formula, space group, system, functional, remark, result
HfZrO4, Pc, "Zn on Hf's site, polar orthorhombic phase, Hf and Zr in alternate (001) planes, charge -1, spin 1/2, about C1 symmetry, nucleus: Zn with 6 O at 2.09 to 2.26 Å, part of the defect, 2.09 Å from the atom with the most spin", PBEsol on HSE06 geometries, "this charge is never the stable one; the sign means little, as η is near 1", zinc-67 nuclear quadrupole coupling constant (NQCC) -9.17 MHz
B4 ZnO, -, "palladium incorporated on the zinc sublattice, charge 0, spin 1, about Cs symmetry, nucleus: Zn with 4 O at 1.96 to 1.99 Å, 3.12 Å from the atom with the most spin, mean of 2 alike", r2SCAN on HSE06 geometries, -, zinc-67 nuclear quadrupole coupling constant (NQCC) -4.24 MHz; Voronoi atomic spin population ρ 0.004 electrons
InGaZnO₄, No. 10, "tin–zinc complex (Sn_Ga–Zn_Ga), Ga and Zn ordered in rows, charge +1, spin 1/2, about C1 symmetry, nucleus: Zn with 4 O at 1.93 to 1.97 Å, 2.54 Å from the atom with the most spin", DD-PBE0 on HSE06 geometries, -, zinc-67 nuclear quadrupole coupling constant (NQCC) -5.46 MHz; Voronoi atomic spin population ρ 0.010 electrons
wurtzite GaN, No. 186, "boron–zinc complex (B_Ga–Zn_Ga), charge 0, spin 1/2, about C1 symmetry, nucleus: Zn with 4 N at 2.01 to 2.14 Å, part of the defect, 3.83 Å from the atom with the most spin", DD-PBE0 on HSE06 geometries, -, zinc-67 nuclear quadrupole coupling constant (NQCC) 12.3 MHz; Voronoi atomic spin population ρ 0.000 electrons